Al$_{3}$Sc (space group Pm$\bar{3}$m), Ta$_{\mathrm{Sc}}$ defect by r²SCAN (remark: not checked against measurements) → heat of solution of tantalum (references: bulk Ta and bulk Sc) 1.06 eV
Zn-doped zincblende GaN (12.5% cation substitution) with charge-compensating vacancies on 4.17% of the N sites, fully relaxed, single Ga$_{42}$Zn$_{6}$N$_{46}$ SQS by r2SCAN+rVV10 → effective CN of Ga 3.9, d$_{mean}$(Ga), bond length 1.939 Å, effective CN of Zn 3.3, d$_{mean}$(Zn), bond length 1.967 Å, effective CN of N 4.0, d$_{mean}$(N), bond length 1.942 Å